Simulation summary

r2SCAN meta-GGA predicts that sulfur at the sigma-3 (110) CSL twist boundary of body-centred cubic Mo (one solute atom per 0.84 nm²) (remark: not checked against measurements) has an E$_{seg}$^FS (substitutional site in bulk Mo → as-cleaved surface site, negative = bound) of -3.23 eV. r2SCAN meta-GGA gives Mg at the Mo(110)/TiN(111) coincidence interface with Ti-terminated TiN (one solute atom per 0.98 nm², matched at 14:13 surface cells, rotated by 0.8°, TiN strained by 0.2% and -2.7%) (remark: not checked against measurements; an idealized interface, with no sites tried inside the TiN) a free-surface segregation energy of a substitutional solute in molybdenum, segregated to the Mo fracture surface (negative if bound) of -1.23 eV. r2SCAN meta-GGA predicts that Ag segregant at the Al-terminated Mo(110)/α-Al$_2$O$_3$(0001) coincidence interface (one solute atom per 0.77 nm², matched at 11:4 surface cells, rotated by 7.1°, Al2O3 strained by 2.4% and -3.9%) (remark: not checked against measurements; an idealized interface, with no sites tried inside the Al2O3; the cell's two interfaces act on each other across the thin layer) has a free-surface segregation energy of a substitutional solute in molybdenum, segregated to the Mo fracture surface (negative if bound) of -2.75 eV.